Q: What does r²SCAN give for Rh5Ge3 in Pbam?
A: The atomic volume is 14.2 Å^3/atom.

Task: estimate the r²SCAN result for a dilute Sb solute in C49 HfSi2 in Cmcm.
Answer: Sb solution energy E$_{sol}$ 1.19 eV, enthalpy of dissolution per Sb atom at saturation 1.19 eV and lattice volume change per dissolved antimony atom 10.1 Å^3